First-principles data

amorphous SiBCN with 8% H (modelled as Si28B24N54C8H10), one CO molecule, at one cell's lowest site, centred 3.12 Å from the nearest atom of the undisturbed glass, closest contact C to H 2.69 Å
functional: r2SCAN+rVV10
remark: not checked against measurements; the glass is a bond-switching model; for the intact gas, which may also react with the glass
solution energy E_sol (gas-phase reference, negative = bound): -0.45 eV
ZPE correction to the solution energy: 0.04 eV

interstitial In in amorphous Al₂O₃, charge 0 e, most stable site in each amorphous cell, cell-averaged
functional: r2SCAN meta-GGA
remark: not checked against measurements; a learned potential made the glass
solution energy relative to bulk In: 2.77 eV
insertion energy relative to an isolated In atom: 0.38 eV

interstitial Al in amorphous La₂Si₂O₇, charge state q = +1, electron chemical potential at midgap, average over the cells' most stable sites
functional: HSE06 on r2SCAN geometries
remark: not checked against measurements; a learned potential made the glass
insertion energy relative to an isolated Al atom: -4.13 eV

AuAl₂ (gold dialuminide) [Fm-3m], nitrogen trapped by the gold vacancy, N coordination: 4 Al, incl. E_f(V_Au) vs. elemental Au, N source: NH₃, H₂ released
functional: r2SCAN+rVV10 on rescaled r2SCAN geometries
remark: not checked against measurements
solution energy E_sol excluding zero-point energy: 2.85 eV
impurity solution energy after r2SCAN zero-point correction: 2.41 eV

Al₃Sc (scandium trialuminide) [Pm-3m], sodium substitutional on aluminum (Na_Al), rich limits from the elemental reference phases or the onset of spontaneous vacancy formation, neglecting secondary compound phases
functional: RPBE on r2SCAN geometries
remark: not checked against measurements
heat of solution of bulk sodium at the Al-rich limit: 1.70 eV
heat of solution of bulk sodium at the Sc-rich limit: 1.11 eV

TiAl (titanium monoaluminide) [P4/mmm], hydrogen trapped by the titanium vacancy, H coordinated by 3 Ti and 2 Al, vacancy formation energy included, H referenced to H₂ gas and removed Ti to elemental Ti
functional: r2SCAN meta-GGA
remark: not checked against measurements; run without spin, though r2SCAN would give the crystal moments
solution energy E_sol excluding zero-point energy: 1.73 eV
zero-point-corrected energy of solution ΔE_sol: 1.77 eV

CuAl₂ (copper dialuminide) [I4/mcm], nitrogen trapped by the copper vacancy, N coordination: 4 Al, incl. E_f(V_Cu) vs. elemental Cu, N source: N₂ gas
functional: PBEsol on rescaled r2SCAN geometries
remark: not checked against measurements
solution energy E_sol excluding zero-point energy: -0.34 eV
impurity solution energy after r2SCAN zero-point correction: -0.31 eV

NbN [P-6m2], Cu on N's site, rich limits set by the pure elements or spontaneous vacancies, ignoring other compounds
functional: optB86b-vdW on r2SCAN geometries
remark: not checked against measurements
heat of solution of bulk copper at the Nb-rich limit: 5.46 eV
heat of solution of bulk copper at the N-rich limit: 8.13 eV

interstitial Sb impurity in hydrogenated silicon carbonitride dielectric (amorphous SiCN:H, [H] = 39 at.%), charge state q = +1, electron chemical potential at midgap, average over the cells' most stable sites
functional: DD-PBE0 on r2SCAN geometries
remark: not checked against measurements; the glass is a bond-switching model; the glass settled further in some cells
insertion energy relative to an isolated Sb atom: -0.26 eV

Ti₂N (dititanium nitride) [P4₂/mnm], tin substitutional on titanium (Sn_Ti)
functional: PBEsol on r2SCAN geometries
remark: not checked against measurements
solution energy of Sn relative to bulk Sn and bulk Ti: 3.92 eV

an extra Zn atom in amorphous Ti37Al27C36, relaxed from the largest voids, mean over sites
functional: r2SCAN meta-GGA
remark: not checked against measurements; a learned potential made the glass; the glass settled further at some sites
solution energy relative to bulk Zn: 0.40 eV

TiC (titanium(IV) carbide) [Fm-3m], zinc substitutional on titanium (Zn_Ti)
functional: r2SCAN meta-GGA
remark: not checked against measurements
solution energy of Zn relative to bulk Zn and bulk Ti: 6.42 eV

ZrC (zirconium(IV) carbide) [Fm-3m], hydrogen interstitial (Hᵢ), ground-state configuration, H adjacent to 1 C, H₂ gas as the H reservoir
functional: r2SCAN+rVV10 on rescaled r2SCAN geometries
remark: not checked against measurements
solution energy E_sol excluding zero-point energy: 0.55 eV
impurity solution energy after r2SCAN zero-point correction: 0.72 eV

RuAl (ruthenium monoaluminide) [Pm-3m], manganese substitutional on aluminum (Mn_Al), rich limits from the elemental reference phases or the onset of spontaneous vacancy formation, neglecting secondary compound phases
functional: RPBE on r2SCAN geometries
remark: not checked against measurements
heat of solution of bulk manganese at the Ru-rich limit: -0.37 eV
heat of solution of bulk manganese at the Al-rich limit: 0.90 eV

Mo₂C (molybdenum hemicarbide) [Pbcn], ruthenium substitutional on carbon (Ru_C)
functional: RPBE on r2SCAN geometries
remark: not checked against measurements
solution energy of Ru relative to bulk Ru and diamond: 5.01 eV

C1 N1 Ti2 [I4₁/amd], ruthenium substitutional on titanium (Ru_Ti), ordered phase of the alloy
functional: PBEsol on r2SCAN geometries
remark: not checked against measurements
solution energy of Ru relative to bulk Ru and bulk Ti: 4.11 eV